First-principles data

Compound  Symmetry  System  Theory  Result
MoAsBr  R3m, rhombohedral  -  PET-MAD-S 1.6+D3(BJ) (machine-learned potential)  lowest zone-center optical phonon frequency (negative if imaginary) 143.2 cm-1
cubic CsHgCl3  Pm-3m  -  PW91  density of electronic states g(E) within roughly 0.2 eV on either side of the Fermi level 0.037 states/eV per atom
half-Heusler BiNiMg  -  pressurized to 3 GPa  DFT-PBE  lowest zone-center optical phonon frequency (negative if imaginary) 159.9 cm-1
ordered Ga₀.₅Al₀.₅P₀.₈₇₅Sb₀.₁₂₅  Pm, monoclinic  -  GFN1-xTB (tight binding)  lowest zone-center optical phonon frequency (negative if imaginary) 34.67 cm-1